DFT results

Q: What does PET-OMat-S (machine-learned potential) give for TaNi2Si2 in #139?
A: The G_Hill is 68.33 GPa, the Hill-averaged Young's modulus is 183.9 GPa, the elastic stiffness coefficient c11 is 248.8 GPa, the elastic stiffness coefficient c12 is 170.9 GPa, the elastic stiffness coefficient c13 is 168.7 GPa and the elastic stiffness coefficient c33 is 272.4 GPa.

Task: estimate the PET-OMat-S (machine-learned potential) result for Sc3Ru2Au in #65.
Answer: G_Hill 50.61 GPa, Hill-averaged Young's modulus 134.2 GPa, VRH Poisson's ratio 0.325, polycrystalline longitudinal elastic wave velocity vl 4.806 km s⁻¹, transverse acoustic velocity vT in polycrystalline form 2.445 km s⁻¹ and Debye temperature (elastic) 314.5 K

Task: estimate the PBEsol result for Ca3WO6 in #12.
Answer: G_Hill 56.23 GPa, Hill-averaged Young's modulus 146.9 GPa, VRH Poisson's ratio 0.307, polycrystalline longitudinal elastic wave velocity vl 6.263 km s⁻¹ and transverse acoustic velocity vT in polycrystalline form 3.308 km s⁻¹

Q: What does PET-OMAD-S (machine-learned potential) give for KNaLi2Be4Sb3P in #8?
A: The G_Hill is 24.85 GPa, the Hill-averaged Young's modulus is 61.66 GPa, the maximum zone-centre vibrational frequency of the computational cell is 541.8 cm^-1, the VRH Poisson's ratio is 0.241, the polycrystalline longitudinal elastic wave velocity vl is 4.447 km s⁻¹ and the transverse acoustic velocity vT in polycrystalline form is 2.599 km s⁻¹.

Q: What does PET-MAD-S 1.6 (machine-learned potential) give for Mg2Zn5O7 in R3m?
A: The G_Hill is 42.75 GPa, the Hill-averaged Young's modulus is 116.4 GPa, the elastic stiffness coefficient c11 is 220.4 GPa, the elastic stiffness coefficient c12 is 109.9 GPa, the elastic stiffness coefficient c13 is 91.17 GPa and the elastic stiffness coefficient c33 is 235.5 GPa.

Task: estimate the PBEsol result for Sc2InAuO6 in #2.
Answer: G_Hill 70.25 GPa, Hill-averaged Young's modulus 185.6 GPa, maximum zone-centre vibrational frequency of the computational cell 654.2 cm^-1, ΔH_mix relative to Sc3AuO6 (P-1) and In3AuO6 (P-1) 4.292 meV/atom, VRH Poisson's ratio 0.321 and polycrystalline longitudinal elastic wave velocity vl 6.123 km s⁻¹

Task: estimate the rVV10 result for SiSbTe3 in #148.
Answer: G_Hill 13.90 GPa, Hill-averaged Young's modulus 35.56 GPa, elastic stiffness coefficient c11 61.21 GPa, elastic stiffness coefficient c12 20.03 GPa, elastic stiffness coefficient c13 15.85 GPa and elastic stiffness coefficient c33 30.56 GPa

Task: estimate the MACE-MPA-0 (machine-learned potential) result for Hf2SiP3 in #115.
Answer: G_Hill 84.38 GPa, Hill-averaged Young's modulus 212.3 GPa, elastic stiffness coefficient c11 257.4 GPa, elastic stiffness coefficient c12 98.79 GPa, elastic stiffness coefficient c13 88.33 GPa and elastic stiffness coefficient c33 252.0 GPa